DFT-HSE06 predicts that a N_O center in α-quartz SiO2 (space group P3_221, No. 154) (remark: not checked against measurements) has an emission width at 300 K (electron capture at charge 0) of 0.91 eV.
DFT-HSE06 predicts that La on Ga's site in alpha-Ga2O3 (space group R-3c) has an emission width at 300 K (electron capture at charge +1) of 0.79 eV.
DFT-HSE06 predicts that a W_C center in diamond (C) has an emission width at 300 K (electron capture at charge +1) of 0.32 eV.
DFT-HSE06 predicts that La on Al's site in alpha-AlF3 (space group R-3c) (remark: a charge may not be stable) has an emission width at 300 K (electron capture at charge +1) of 1.09 eV.